{"formula": "Cd5Zn3Se6Te2", "sg": "R3m", "case": "Cu substituting for Zn (site 1 of 3), 1 in 9", "xc": "DFT-r2SCAN", "remark": "doubtful: the moment doesn't fit the electron count, so bands are partly filled on this k-mesh", "net spin magnetization integrated over the cell [Bohr magnetons]": 0.555, "highest spin moment of any atom [Bohr magnetons]": 0.115}
{"formula": "K2NaIrCl6", "sg": "I4/m", "case": "neutral H interstitial, 30-atom cell", "xc": "DFT-PBEsol", "net spin magnetization integrated over the cell [Bohr magnetons]": 1}
{"formula": "monoclinic YHOS", "sg": "P21/m", "case": "Zr_Y defect, 1 in 8", "xc": "r²SCAN+D3(BJ)", "net spin magnetization integrated over the cell [Bohr magnetons]": 1, "highest spin moment of any atom [Bohr magnetons]": 0.452}
{"formula": "Hg2OCl", "sg": "P-1", "case": "N substituting for O, 1 in 8", "xc": "DFT-r2SCAN", "net spin magnetization integrated over the cell [Bohr magnetons]": 1, "highest spin moment of any atom [Bohr magnetons]": 0.764}
{"formula": "orthorhombic nickel carbodiimide", "sg": "Cmcm", "case": "O_N defect, 1 in 16", "xc": "vdW-DF-C09", "remark": "doubtful", "net spin magnetization integrated over the cell [Bohr magnetons]": 0.009, "highest spin moment of any atom [Bohr magnetons]": 1.101}
{"formula": "Cu2HgGeS3Se", "sg": "Cm", "case": "In substituting for Hg, 1 in 4", "xc": "DFT-PBEsol", "remark": "doubtful", "net spin magnetization integrated over the cell [Bohr magnetons]": 0.088, "highest spin moment of any atom [Bohr magnetons]": 0.009}
{"formula": "TeO3", "sg": "R-3c", "case": "P substituting for Te, 1 in 8", "xc": "mBJ", "net spin magnetization integrated over the cell [Bohr magnetons]": 1, "highest spin moment of any atom [Bohr magnetons]": 0.176}
{"formula": "monoclinic W3MoS2Se6", "sg": "Cm", "case": "Nb_W defect (next to 6 Se), 1 in 6", "xc": "vdW-DF-cx", "remark": "doubtful", "net spin magnetization integrated over the cell [Bohr magnetons]": 0.002, "highest spin moment of any atom [Bohr magnetons]": 0.001}
{"formula": "K4RuN6O12", "sg": "R-3", "case": "neutral K vacancy (site 2 of 2), 46-atom cell", "xc": "r²SCAN+D3(BJ)", "net spin magnetization integrated over the cell [Bohr magnetons]": 1}
{"formula": "tetragonal iron indium selenide", "sg": "I-4", "case": "Cu_Fe defect, 1 in 5", "xc": "AM05", "net spin magnetization integrated over the cell [Bohr magnetons]": 17, "highest spin moment of any atom [Bohr magnetons]": 3.511}
{"formula": "rhombohedral In2Al5P3As4", "sg": "R3m", "case": "Si_P defect (next to 4 Al), 1 in 9", "xc": "DFT-HSE06", "remark": "doubtful", "net spin magnetization integrated over the cell [Bohr magnetons]": 1}
{"formula": "β-zinc molybdate", "case": "Si_Mo defect, 1 in 4", "xc": "DFT-r2SCAN", "net spin magnetization integrated over the cell [Bohr magnetons]": 2, "highest spin moment of any atom [Bohr magnetons]": 0.668}
{"formula": "triclinic AgMnInTe3", "sg": "P1", "case": "I_Te defect (next to 1 Ag, 1 In and 2 Mn), 1 in 18", "xc": "r²SCAN+rVV10", "remark": "doubtful: the moment doesn't fit the electron count, so bands are partly filled on this k-mesh", "net spin magnetization integrated over the cell [Bohr magnetons]": 0.895, "highest spin moment of any atom [Bohr magnetons]": 4.484}
{"formula": "rhombohedral ordered In0.75Al0.25As", "sg": "R3m", "case": "neutral As_i defect, 48-atom cell", "xc": "TM", "remark": "doubtful", "net spin magnetization integrated over the cell [Bohr magnetons]": 0.334, "highest spin moment of any atom [Bohr magnetons]": 0.050}
{"formula": "monoclinic ordered Sn0.25Ge0.75O2", "sg": "C2", "case": "In_Ge defect (site 2 of 2), 1 in 6", "xc": "DFT-PBEsol", "net spin magnetization integrated over the cell [Bohr magnetons]": 1, "highest spin moment of any atom [Bohr magnetons]": 0.174}
{"formula": "trigonal PNO", "sg": "P32", "case": "C_N defect, 11.1% C", "xc": "DFT-r2SCAN", "net spin magnetization integrated over the cell [Bohr magnetons]": 1, "highest spin moment of any atom [Bohr magnetons]": 0.420}
{"formula": "trigonal Hf2TiSiC4", "sg": "P3m1", "case": "Sc_Ti defect, 1 in 4", "xc": "DFT-r2SCAN", "remark": "doubtful: the moment doesn't fit the electron count, so bands are partly filled on this k-mesh", "net spin magnetization integrated over the cell [Bohr magnetons]": 0.875, "highest spin moment of any atom [Bohr magnetons]": 0.101}
{"formula": "trigonal GaAl4BN6", "sg": "P3", "case": "C_N defect (site 1 of 4), 1 in 18", "xc": "DFT-r2SCAN", "net spin magnetization integrated over the cell [Bohr magnetons]": 1, "highest spin moment of any atom [Bohr magnetons]": 0.333}
{"formula": "orthorhombic cadmium titanate", "sg": "Pmc21", "case": "In_Ti defect, 1 in 8", "xc": "DFT (LDA)", "remark": "doubtful: the moment doesn't fit the electron count, so bands are partly filled on this k-mesh", "net spin magnetization integrated over the cell [Bohr magnetons]": 0.858, "highest spin moment of any atom [Bohr magnetons]": 0.104}
{"formula": "wolframite-type scandium niobate", "case": "Ca_Sc defect, 1 in 4", "xc": "r²SCAN+D3(BJ)", "net spin magnetization integrated over the cell [Bohr magnetons]": 1, "highest spin moment of any atom [Bohr magnetons]": 0.108}
{"formula": "tetragonal CrPtPd6", "sg": "P4/mmm", "case": "neutral Pt_Pd defect (site 1 of 2), 32-atom cell", "xc": "DFT-PBEsol", "remark": "doubtful", "net spin magnetization integrated over the cell [Bohr magnetons]": 7.115}
{"formula": "rhombohedral Ru2RhCoAl4", "sg": "R3m", "case": "Cu_Ru defect (8-fold site), 1 in 8", "xc": "DFT-r2SCAN", "remark": "doubtful", "net spin magnetization integrated over the cell [Bohr magnetons]": 1.101}
{"formula": "kieserite-type H2MnSeO5", "case": "Bi_Mn defect, 1 in 4", "xc": "N12", "remark": "not the ground state", "net spin magnetization integrated over the cell [Bohr magnetons]": 16, "highest spin moment of any atom [Bohr magnetons]": 4.462}
{"formula": "monoclinic MgCd3Zn2O6", "sg": "Pm", "case": "Fe_Zn defect (site 1 of 2), 1 in 4", "xc": "DFT-PBEsol", "remark": "doubtful: the moment doesn't fit the electron count, so bands are partly filled on this k-mesh", "net spin magnetization integrated over the cell [Bohr magnetons]": 4.81, "highest spin moment of any atom [Bohr magnetons]": 3.572}